Computed values

[SevenNet-l3i5 (machine-learned potential)] Sc3Au2Si4 [C2/m]: cell volume per atom = 17.7 Å³ per atom
[EAM (force field)] TaCo4Al3 [I4/mmm]: cell volume per atom = 13.6 Å³ per atom